Calculated properties

DFT (r2SCAN) gives an O atom (bonded to 2 In, 1 Ga and 1 Zn; 3.35 Å from the defect) at interstitial H (charge +1; as a hydroxyl; nearest metals Ga at 2.3 Å, Ga at 2.4 Å, In at 2.6 Å, Ga at 3.0 Å and Ga at 3.0 Å) in a-InGaZnO4 obtained at a quenching rate of 3 K ps⁻¹ (remark: not checked against measurements; a learned potential made the glass; without the cell's charged background, about 0.2 eV higher per unit of positive charge; with the core hole its sign may differ) an initial-state O 1s binding-energy shift (relative to its element's mean in the defect-free film) of 0.04 eV and an initial-state O 1s binding-energy shift (relative to the same atom without the defect) of 0.07 eV.